Computed values

| formula | symmetry | method | elastic shear modulus [GPa] | modulus of elasticity [GPa] | Poisson coefficient | density [g/cm3] | bulk modulus (K) [GPa] | universal anisotropy index A^U | experiment |
|---|---|---|---|---|---|---|---|---|---|
| AgAl₆ | R3̄m | r2SCAN | 41.5 | 109 | 0.31 | 3.97 | 96.2 | 0.21 | - |
| RbScHBP2O9 | P-1 | r2SCAN | 35.4 | 88.6 | 0.25 | 3.11 | 56.1 | 0.94 | - |
| Ti10PtSb5 | I422 | r2SCAN | 67.7 | 174 | 0.28 | 7.33 | 134 | 0.32 | - |
| Sr₂In | Pnma | r2SCAN | 11.6 | 29.6 | 0.28 | 4.08 | 21.5 | 0.82 | - |
| ZnSnAsP | Cc | r2SCAN | 39.5 | 99.2 | 0.26 | 5.04 | 67.7 | 0.55 | - |
| W₂CoRh₅ | Amm2 | r2SCAN | 143 | 368 | 0.29 | 14.2 | 295 | 0.11 | - |
| MnP-type NiGe | - | r2SCAN | 71.2 | 184 | 0.29 | 8.21 | 148 | 1.3 | - |
| CaYCuTe₂Se | Cmcm | r²SCAN+rVV10 | 27.7 | 70.7 | 0.27 | 5.63 | 52.3 | 0.47 | - |
| Rh₂AuGe | P4/mmm | r2SCAN | 60.0 | 163 | 0.36 | 13.4 | 195 | 0.11 | - |
| AsSO₅ | P1̄ | r2SCAN | 28.7 | 73.6 | 0.28 | 3.63 | 46.4 | 5.7 | - |
| Ca₂AuSn | P4/mmm | r2SCAN | 26.2 | 66.8 | 0.27 | 6.39 | 49.0 | 0.17 | - |
| K2S2O8 | P-1 | r2SCAN | 11.1 | 28.5 | 0.28 | 2.47 | 18.5 | 3.4 | density = 2480 kg/m³, or 2.48 g/cm³ (298 K) |
| Ca2Ir3Sn | R-3m | r2SCAN | 55.2 | 147 | 0.33 | 11.2 | 144 | 0.41 | - |
| BaLa₂O₄ | Cmcm | r2SCAN | 35.3 | 94.7 | 0.34 | 6.18 | 98.2 | 1.4 | - |
| BaSrYSbO₆ | F4̄3m | r2SCAN | 69.5 | 179 | 0.29 | 6.02 | 142 | 0.71 | - |
| Sc₆Ni₅Ru | Cmmm | r2SCAN | 48.1 | 128 | 0.33 | 5.85 | 122 | 0.12 | - |
| Sr₄Mg₃ | I4/mmm | r2SCAN | 11.1 | 27.6 | 0.24 | 2.50 | 17.7 | 0.54 | - |
| TlPd3O4 | Fm-3m | r2SCAN | 41.3 | 114 | 0.38 | 8.77 | 161 | 0.04 | density = 8.74 g/cm³ (cubic) |
| Ca₂TiRh₄As₃ | P4̄m2 | r2SCAN | 47.5 | 127 | 0.34 | 7.18 | 134 | 0.29 | - |
| La₂Pt₃AuGe₄ | P4̄m2 | r2SCAN | 44.6 | 120 | 0.35 | 11.3 | 129 | 0.43 | - |
| Ir₃Zn | I4/mmm | r2SCAN | 136 | 355 | 0.30 | 19.1 | 301 | 0.33 | - |
| SnP₂O₇ | P2₁/c | r2SCAN | 40.0 | 93.0 | 0.16 | 3.57 | 42.5 | 1.1 | - |
| HgC₄N₂H₄Br₂ | Imma | r²SCAN+rVV10 | 5.3 | 14.5 | 0.36 | 4.01 | 16.3 | 5.2 | - |
| HfAg₂Zn₃ | P6/mmm | r2SCAN | 58.6 | 151 | 0.29 | 9.87 | 121 | 0.14 | - |